At the r2SCAN+rVV10 level, Te2I (space group P4/mmm) shows a crystal density of 6.31 g cm⁻³, an E_compound − E_competing phases of 145 meV/atom, an atomization energy per atom of 2.08 eV per atom and a DOS(EF) of 0.54 per eV per atom. As measured, Te2I (orthorhombic, Pnma) has a density of 5.88 g/cm³.

According to r2SCAN meta-GGA, cubic double perovskite strontium chromium rhenium oxide has a crystal density of 7.11 g cm⁻³, an atomization energy per atom of 5.77 eV per atom and a DOS(EF) of 0.257 per eV per atom.

At the r2SCAN meta-GGA level, Y2ScPt3 (space group Pnma) shows a crystal density of 10.69 g cm⁻³, an E_compound − E_competing phases of 31 meV/atom, an atomization energy per atom of 6.19 eV per atom and a DOS(EF) of 0.59 per eV per atom.

At the r2SCAN+U level, CuCr2O4 (space group I41/amd) shows a crystal density of 5.40 g cm⁻³ and an E_compound − E_competing phases of 13 meV/atom. In the lab, it shows a density of 5.4 g/cm³ (tetragonal, 298 K).